Compound & Space group & experimental value & Functional & Computed bandgap [eV] \\
\hline
ReB2-type manganese diboride & - & MnB2 (P6/mmm): band gap 0 eV (a metal, no gap) & DFT (r2SCAN) & 0.00 \\
CuHgZnInTe$_4$ & I$\bar{4}$ & - & hybrid DFT (HSE06) & 0.99 \\
BaAu2SnTe4 & P-421c & - & DD-RSH-CAM with spin-orbit coupling & 1.49 \\
Cd2PI & P212121 & - & hybrid DFT (HSE06) & 2.16 \\
CsScSe$_2$ (cesium scandium selenide) & R$\bar{3}$m & - & DFT (r2SCAN) & 1.69 \\
In$_3$S$_4$ (indium sulfide) & P3m1 & - & DFT-PBEsol & 0.00 \\
In2TeO6 & P321 & - & hybrid DFT (HSE06) & 3.17 \\
CAsOF$_7$ & P2$_1$/m & - & hybrid DFT (HSE06) & 7.42 \\